RPBE + a wind-force scattering model run on Ta in Im-3m, jump of one solute Mn atom into a neighboring Ta vacancy, 2.86 Å jump with fractional vector 0.5, 0.5, 0.5 (remark: the same calculation in r2SCAN missed its lab check; its sign is often wrong in transition metals) finished: wind effective charge–resistivity product K for current along the hop direction (negative if the atom is pushed with the electrons) = 58 μΩ-cm
r²SCAN run on InGaZnO4 (amorphous, low density, 5.53 g/cm³), Zn atom (bonded to 4 O; 3.42 Å from the defect) at an O vacancy (charge 0; the missing O was bonded to 2 In and 1 Zn; nearest metals In at 1.6 Å, In at 1.9 Å, Zn at 3.4 Å, Zn at 3.4 Å and Zn at 3.5 Å) (remark: such values missed their lab check; a learned potential made the glass) finished: electric quadrupole interaction constant C_Q(⁶⁷Zn) = 29.4 MHz, quadrupolar asymmetry = 0.16
r²SCAN run on hcp Ru(0001) / Ti-terminated C49 TiSi2(010) junction, listed from the bottom up, matched at 12:6 surface cells, strained by up to 1.8%, each crystal's close-packed rows turned from the last one's by 14° (remark: an idealized interface) finished: bottom Ru net Bader charge per unit interface area = -3.7 e/nm², Bader net charge per unit area, upper TiSi2 = 3.7 e/nm²
PBE0-D3(BJ)//ωB97X-D3(BJ) run on gas-phase dissociative ionization e⁻ + C6H5F → Ph⁺ + F + 2 e⁻, parent molecule: fluorobenzene finished: 0 K thermochemical limit for the reaction = 13.62 eV